Calculated properties

Formula & Case & Functional & Remark & Result \\
\hline
reaction of Si(OH)F$_{2}$–OSi(OH)$_{3}$ (model compound for SiO$_{2}$) with HF and the H$_{3}$O⁺ ion that cleaves the Si–O linkage in water & associative reaction path, 1 M etchant as a preformed complex, 3 added explicit waters & PBE0-D3(BJ)/SMD//B3LYP-D4 & this method missed its lab check & Gibbs energy barrier at 25 °C (largest rise from the reactants or any minimum reached first) 44.2 kJ/mol; log10 of the Eyring rate per bond in s⁻¹ (25 °C, 1 mol/L of preassociated etchant) 5.0 \\
solution-phase oxidation by HO$_{2}$⁻ of the Ge–Sn linkage in Ge(OH)$_{3}$–SnH$_{3}$ (a cluster mimicking GeSn, with water as solvent) & extra explicit H2O: 3, etchant: 1 mol/L, reaction type: multistep oxidation & PBE0-D3(BJ)/SMD//B3LYP-D4 & this method missed its lab check & Gibbs energy barrier at 25 °C (largest rise from the reactants or any minimum reached first) 50.2 kJ/mol; log10 of the Eyring rate per bond in s⁻¹ (25 °C, 1 mol/L of etchant) 4.0 \\
aqueous-phase H$_{2}$O$_{2}$ oxidation of the Ge-H bond in the Ge(GeH$_{3}$)(OH)$_{2}$-H cluster model of Ge & etchant conc. 1 M, single-step oxidation, 3 added explicit H₂O & ωB97M-V/C-PCM//B3LYP-D4 & this method missed its lab check; B3LYP-D4 and ωB97M-V disagree, so the saddle may be misplaced; probably too high, as this functional overestimates saddles with a long O-O bond; ωB97M-V's barriers for Ge and SiGe are far above those from measured etch rates & Gibbs energy barrier at 25 °C (largest rise from the reactants or any minimum reached first) 159.3 kJ/mol; log10 of the Eyring rate per bond in s⁻¹ (25 °C, 1 mol/L of etchant) -15.1 \\
aqueous cleavage of the Ge-N bond of Ge(OH)3-NHGeH3 (a cluster model of germanium oxynitride) by OH⁻ & 3 additional explicit water molecules, 1 M etchant, associative mechanism & ωB97M-V/SMD//B3LYP-D4 & this method missed its lab check & Gibbs energy barrier at 25 °C (largest rise from the reactants or any minimum reached first) 31.9 kJ/mol; log10 of the Eyring rate per bond in s⁻¹ (25 °C, 1 mol/L of etchant) 7.2; log10 of the second-order Eyring rate constant per bond in L mol⁻¹ s⁻¹ (25 °C, dilute limit) 7.2 \\
Si-O bond breaking by H$_{3}$PO$_{4}$(aq) in SiO$_{2}$ modeled as a Si(OH)$_{3}$-OSiF$_{3}$ cluster & 3 additional explicit water molecules, 1 M etchant, associative pathway, not the lowest path found & ωB97M-V/SMD//B3LYP-D4 & this method missed its lab check & Gibbs energy barrier at 25 °C (largest rise from the reactants or any minimum reached first) 75.8 kJ/mol \\
aqueous cleavage of the Si-C bond of Si(OH)3-CH2NH2 (a cluster model of a low-k film, as made or after a plasma) by F⁻ & 3 additional explicit water molecules, 1 M etchant, associative mechanism & LC-ωPBE-D3(BJ)/SMD//B3LYP-D4 & this method missed its lab check & Gibbs energy barrier at 25 °C (largest rise from the reactants or any minimum reached first) 126.7 kJ/mol; log10 of the Eyring rate per bond in s⁻¹ (25 °C, 1 mol/L of etchant) -9.4 \\
aqueous Si-O bond rupture in the Si(NHSiH$_{3}$)(OSiH$_{3}$)(OH)-OSiH$_{3}$ cluster model of Si oxynitride with HF and H$_{3}$O⁺ as co-reactants & associative reaction path, 1 M etchant as a preformed complex, 3 added explicit waters & ωB97M-V/SMD//B3LYP-D4 & this method missed its lab check & Gibbs energy barrier at 25 °C (largest rise from the reactants or any minimum reached first) 39.5 kJ/mol; log10 of the Eyring rate per bond in s⁻¹ (25 °C, 1 mol/L of preassociated etchant) 5.9 \\
Si–N bond cleavage by F⁻ in the silicon nitride cluster model Si(NHSiH$_{3}$)(NH$_{2}$)$_{2}$-NH$_{2}$ in aqueous solution & 3 additional explicit water molecules, 1 M etchant, associative mechanism & LC-ωPBE-D3(BJ)/SMD//B3LYP-D4 & this method missed its lab check; ωB97M-V's Si-N barriers are far below those from measured etch rates & Gibbs energy barrier at 25 °C (largest rise from the reactants or any minimum reached first) 75.7 kJ/mol; log10 of the Eyring rate per bond in s⁻¹ (25 °C, 1 mol/L of etchant) -0.5 \\
aqueous cleavage of the In-O bond of In(OH)2(H2O)-OZn(OH)(H2O)2 (a cluster model of an oxide of In, Ga, Zn or Sn, such as IGZO or ITO) by OH⁻ & 3 additional explicit water molecules, 1 M etchant, hydrolysis & ωB97M-V/C-PCM//B3LYP-D4 & this method missed its lab check; the metal has fewer neighbors than in many solids, so may react far more easily than its film; the metal may hold too few waters; ωB97M-V's barriers on metals are below measured ones; forms with a further bridge, which can be much lower, were left out & Gibbs energy barrier at 25 °C (largest rise from the reactants or any minimum reached first) 44.2 kJ/mol; log10 of the Eyring rate per bond in s⁻¹ (25 °C, 1 mol/L of etchant) 5.0 \\
the aqueous cleavage of the Si-Si bond of Si(OH)3-SiH3 (a cluster model of silicon) by water & 2 further explicit waters, in pure water, associative path & ωB97M-V/SMD//B3LYP-D4 & this method missed its lab check & Gibbs energy barrier at 25 °C (largest rise from the reactants or any minimum reached first) 95.9 kJ/mol; log10 of the Eyring rate per bond in s⁻¹ (25 °C, in pure water) -4.0 \\
Si-O bond breaking by F⁻(aq) in a cluster model of hydrogen silsesquioxane (SiH(OSiH$_{3}$)$_{2}$-OSiH$_{3}$) & 3 additional explicit water molecules, 1 M etchant, associative mechanism & r²SCAN-D4/SMD//B3LYP-D4 & this method missed its lab check & Gibbs energy barrier at 25 °C (largest rise from the reactants or any minimum reached first) 61.3 kJ/mol; log10 of the Eyring rate per bond in s⁻¹ (25 °C, 1 mol/L of etchant) 2.0 \\
oxidation of the Si-Si bond in the silicon cluster model Si(OH)$_{3}$-SiH$_{3}$ by aqueous H$_{2}$O$_{2}$/NH$_{3}$ & multi-step oxidation pathway, 3 extra explicit waters, 1 mol L⁻¹ pre-associated etchant & LC-ωPBE-D3(BJ)/SMD//B3LYP-D4 & this method missed its lab check & Gibbs energy barrier at 25 °C (largest rise from the reactants or any minimum reached first) 77.9 kJ/mol; log10 of the Eyring rate per bond in s⁻¹ (25 °C, 1 mol/L of preassociated etchant) -0.9 \\
oxidation of the Si–Ge bond in Si(GeH$_{3}$)(OH)$_{2}$-GeH$_{3}$ (a cluster model of SiGe) by aqueous H$_{2}$O$_{2}$ in the presence of HF & 3 further explicit waters, etchant at 1 mol/L, its parts already together, an alternative to the lowest path found, multistep oxidation & PBE0-D3(BJ)/SMD//B3LYP-D4 & this method missed its lab check; ωB97M-V's barriers for Ge and SiGe are far above those from measured etch rates & Gibbs energy barrier at 25 °C (largest rise from the reactants or any minimum reached first) 74.9 kJ/mol \\
aqueous cleavage of the Sn-O bond of Sn(OH)3-OGa(OH)2(H2O) (a cluster model of an oxide of In, Ga, Zn or Sn, such as IGZO or ITO) by HF with H3O⁺ & 3 extra explicit H2O, [preassociated etchant] = 1 M, via initial coordination of the entering group to the metal & ωB97M-V/SMD//B3LYP-D4 & this method missed its lab check; the metal has fewer neighbors than in many solids, so may react far more easily than its film; the metal may hold too few waters; ωB97M-V's barriers on metals are below measured ones; forms with a further bridge, which can be much lower, were left out & Gibbs energy barrier at 25 °C (largest rise from the reactants or any minimum reached first) 58.0 kJ/mol; log10 of the Eyring rate per bond in s⁻¹ (25 °C, 1 mol/L of preassociated etchant) 2.6 \\
aqueous oxidation of the Si-Si bond of SiH2(OH)-SiH2CH3 (a cluster model of carbon-doped silicon) by H2O2 & extra explicit H2O: 3, etchant: 1 M, path: alternative to the lowest found, mechanism: one-step oxidation & LC-ωPBE-D3(BJ)/SMD//B3LYP-D4 & this method missed its lab check & Gibbs energy barrier at 25 °C (largest rise from the reactants or any minimum reached first) 153.4 kJ/mol \\
cleavage of the Ge–Sn bond by aqueous F⁻ in the Ge(OH)$_{3}$-SnH$_{3}$ cluster model of GeSn & 3 additional explicit water molecules, 1 M etchant, associative pathway, not the lowest path found & ωB97M-V/C-PCM//B3LYP-D4 & this method missed its lab check & Gibbs energy barrier at 25 °C (largest rise from the reactants or any minimum reached first) 104.8 kJ/mol \\
aqueous cleavage of the Si-Ge bond of Si(OSiH3)(GeH3)2-GeH3 (a cluster model of SiGe under its native oxide) by water & competing associative path, not the lowest found, 3 extra explicit waters, pure water & ωB97M-V/C-PCM//B3LYP-D4 & this method missed its lab check; ωB97M-V's barriers for Ge and SiGe are far above those from measured etch rates & Gibbs energy barrier at 25 °C (largest rise from the reactants or any minimum reached first) 106.7 kJ/mol \\
the aqueous cleavage of the Hf-O bond of Hf(OH)3-OHf(OH)3 (a cluster model of HfO2) by acid hydrolysis with H3O⁺ & 1 further explicit water, etchant at 1 mol/L, hydrolysis & PBE0-D3(BJ)/SMD//B3LYP-D4 & this method missed its lab check; the metal has fewer neighbors than in many solids, so may react far more easily than its film; the metal may hold too few waters; with so few waters the separated reactants lie too high, so the etchant seems too reactive; ωB97M-V's barriers on metals are below measured ones; forms with a further bridge, which can be much lower, were left out & Gibbs energy barrier at 25 °C (largest rise from the reactants or any minimum reached first) 53.7 kJ/mol; log10 of the Eyring rate per bond in s⁻¹ (25 °C, 1 mol/L of etchant) 3.4 \\
Si–Ge bond oxidation by H$_{2}$O$_{2}$ in aqueous solution for the Si(OSiH$_{3}$)$_{3}$-GeH$_{3}$ cluster model of SiGe beneath its native oxide & 3 further explicit waters, etchant at 1 mol/L, a second alternative to the lowest path found, one-step oxidation & r²SCAN-D4/SMD//B3LYP-D4 & this method missed its lab check; ωB97M-V's barriers for Ge and SiGe are far above those from measured etch rates & Gibbs energy barrier at 25 °C (largest rise from the reactants or any minimum reached first) 57.4 kJ/mol \\
Ti-O bond breaking by HF(aq) in TiO$_{2}$ modeled as a Ti(OH)$_{3}$-OTi(OH)$_{3}$ cluster & extra explicit waters: 3, etchant: 1 M, path: new group binds to the metal first & LC-ωPBE-D3(BJ)/SMD//B3LYP-D4 & this method missed its lab check; the metal has fewer neighbors than in many solids, so may react far more easily than its film; the metal may hold too few waters; ωB97M-V's barriers on metals are below measured ones; forms with a further bridge, which can be much lower, were left out & Gibbs energy barrier at 25 °C (largest rise from the reactants or any minimum reached first) 41.1 kJ/mol; log10 of the Eyring rate per bond in s⁻¹ (25 °C, 1 mol/L of etchant) 5.6 \\
wet-etch step in which aqueous NH$_{2}$O⁻ breaks the Si-O bond of the SiO$_{2}$ cluster model SiF$_{3}$-OSiH$_{3}$ & 3 additional explicit water molecules, 1 M etchant, associative mechanism & ωB97M-V/C-PCM//B3LYP-D4 & this method missed its lab check & Gibbs energy barrier at 25 °C (largest rise from the reactants or any minimum reached first) 61.1 kJ/mol; log10 of the Eyring rate per bond in s⁻¹ (25 °C, 1 mol/L of etchant) 2.1 \\
Ga-As bond breaking by HCl(aq) in GaAs modeled as a GaCl$_{2}$(H$_{2}$O)-AsH$_{2}$ cluster & 1 M preassembled etchant plus 3 more explicit water molecules, initial binding of the incoming ligand at the metal, not the lowest channel identified & r²SCAN-D4/SMD//B3LYP-D4 & this method missed its lab check; the vibrations don't confirm a saddle; the metal has fewer neighbors than in many solids, so may react far more easily than its film; the metal may hold too few waters; ωB97M-V's barriers on metals are below measured ones & Gibbs energy barrier at 25 °C (largest rise from the reactants or any minimum reached first) 29.6 kJ/mol \\
aqueous cleavage of the Hf-O bond of Hf(OH)3-OZr(OH)3 (a cluster model of doped or mixed HfO2) by F⁻ & with 3 more explicit water molecules and 1 mol dm⁻³ etchant, entering group attaches to the metal first, not the most favourable route found & ωB97M-V/SMD//B3LYP-D4 & this method missed its lab check; the metal has fewer neighbors than in many solids, so may react far more easily than its film; the metal may hold too few waters; ωB97M-V's barriers on metals are below measured ones; forms with a further bridge, which can be much lower, were left out & Gibbs energy barrier at 25 °C (largest rise from the reactants or any minimum reached first) 60.9 kJ/mol \\
solution-phase oxidation by HO$_{2}$⁻ of the Ge–Si linkage in Ge(SiH$_{3}$)$_{2}$(OH)–SiH$_{3}$ (a cluster mimicking SiGe, with water as solvent) & extra explicit H2O: 3, etchant: 1 mol/L, reaction type: multistep oxidation & PBE0-D3(BJ)/SMD//B3LYP-D4 & this method missed its lab check; ωB97M-V's barriers for Ge and SiGe are far above those from measured etch rates & Gibbs energy barrier at 25 °C (largest rise from the reactants or any minimum reached first) 35.5 kJ/mol; log10 of the Eyring rate per bond in s⁻¹ (25 °C, 1 mol/L of etchant) 6.6 \\
aqueous cleavage of the Si-Si bond of SiF-Si across the dimer of a nine-atom cage cut from Si(100) and capped with H (a cluster model of silicon) by F⁻ & 3 additional explicit water molecules, 1 M etchant, associative mechanism & PBE0-D3(BJ)/SMD//B3LYP-D4 & this method missed its lab check & Gibbs energy barrier at 25 °C (largest rise from the reactants or any minimum reached first) 51.6 kJ/mol; log10 of the Eyring rate per bond in s⁻¹ (25 °C, 1 mol/L of etchant) 3.7 \\
aqueous oxidation of the Si-Si bond of SiH2-SiH2 in the ring SiH2(SiH2)4 (a cluster model of amorphous silicon) by HO2⁻ & extra explicit H2O: 3, etchant: 1 mol/L, reaction type: multistep oxidation & ωB97M-V/C-PCM//B3LYP-D4 & this method missed its lab check & Gibbs energy barrier at 25 °C (largest rise from the reactants or any minimum reached first) 43.9 kJ/mol; log10 of the Eyring rate per bond in s⁻¹ (25 °C, 1 mol/L of etchant) 5.1 \\
wet-etch step in which aqueous OH⁻ breaks the Si-Ge bond of the SiGe cluster model SiH(SiH$_{3}$)$_{2}$-GeH$_{3}$ & extra explicit waters: 3, etchant: 1 M, mechanism: direct (no adduct), path: alternative to the lowest found & r²SCAN-D4/SMD//B3LYP-D4 & this method missed its lab check; ωB97M-V's barriers for Ge and SiGe are far above those from measured etch rates & Gibbs energy barrier at 25 °C (largest rise from the reactants or any minimum reached first) 63.0 kJ/mol \\
wet-etch step in which aqueous HF cleaves the Si-H bond on silicon (modeled as the cluster Si(SiH$_{3}$)$_{2}$(OH)-H) & 3 additional explicit water molecules, 1 M etchant, associative mechanism & DLPNO-CCSD(T)/CBS//B3LYP-D4 plus ωB97M-V/SMD solvation & this method missed its lab check & Gibbs energy barrier at 25 °C (largest rise from the reactants or any minimum reached first) 76.3 kJ/mol; log10 of the Eyring rate per bond in s⁻¹ (25 °C, 1 mol/L of etchant) -0.6 \\
wet-etch step in which aqueous OH⁻ breaks the Si-O bond of the SiO$_{2}$ cluster model Si(OSiH$_{3}$)$_{2}$(OH)-OSiH$_{3}$ & 3 additional explicit water molecules, 1 M etchant, associative mechanism & LC-ωPBE-D3(BJ)/SMD//B3LYP-D4 & this method missed its lab check & Gibbs energy barrier at 25 °C (largest rise from the reactants or any minimum reached first) 73.8 kJ/mol; log10 of the Eyring rate per bond in s⁻¹ (25 °C, 1 mol/L of etchant) -0.1 \\
Ge–H bond breaking by F⁻ attack on Ge(SiH$_{3}$)$_{3}$-H in water (cluster model for SiGe) & direct mechanism with no adduct intermediate, 3 additional explicit waters, etchant concentration 1 mol/L & LC-ωPBE-D3(BJ)/SMD//B3LYP-D4 & this method missed its lab check; a lower path may exist; ωB97M-V's barriers for Ge and SiGe are far above those from measured etch rates & Gibbs energy barrier at 25 °C (largest rise from the reactants or any minimum reached first) 195.7 kJ/mol; log10 of the Eyring rate per bond in s⁻¹ (25 °C, 1 mol/L of etchant) -21.5 \\
the aqueous cleavage of the W-O bond of WO2(OH)-OWO2OH (a cluster model of WO3) by HF2⁻ & 3 further explicit waters, etchant at 1 mol/L, a path on which the metal first binds the new group & LC-ωPBE-D3(BJ)/SMD//B3LYP-D4 & this method missed its lab check; rough, as its top isn't a saddle; the metal has fewer neighbors than in many solids, so may react far more easily than its film; the metal may hold too few waters; ωB97M-V's barriers on metals are below measured ones; forms with a further bridge, which can be much lower, were left out & Gibbs energy barrier at 25 °C (largest rise from the reactants or any minimum reached first) 37.9 kJ/mol; log10 of the Eyring rate per bond in s⁻¹ (25 °C, 1 mol/L of etchant) 6.2 \\
Si–O bond cleavage in Si(OH)$_{2}$F-OSiH$_{3}$ (SiO$_{2}$ cluster model) by HF with H$_{3}$PO$_{4}$ in aqueous solution & associative reaction path, 1 M etchant as a preformed complex, 3 added explicit waters & ωB97M-V/C-PCM//B3LYP-D4 & this method missed its lab check & Gibbs energy barrier at 25 °C (largest rise from the reactants or any minimum reached first) 53.1 kJ/mol; log10 of the Eyring rate per bond in s⁻¹ (25 °C, 1 mol/L of preassociated etchant) 3.5 \\